Simulation summary

Q: What does PET-OMat-S (machine-learned potential) give for a neutral N vacancy (V_N) (site 3 of 6) in ScGa2Al3N6 [No. 8] (vs. pure elements, 36 atoms/cell)?
A: The defect formation enthalpy ΔHf is 4.07 eV.